Calculated properties

| compound | space group | system | theory | remark | classical thermal barrier for hole capture from the 1D configuration-coordinate model, starting charge state 0 [eV] | Marcus barrier for valence-band hole capture by the 0 charge state [eV] |
|---|---|---|---|---|---|---|
| monoclinic HfO2 | P21/c | Sc on Hf's site next to interstitial H, net spin 1 μB at charge +1 and 0 μB at charge 0 | DD-r²SCAN | the host also self-traps holes; from an extrapolated curve; such barriers missed their lab check, and real ones can be far lower | 0.02 | 0.03 |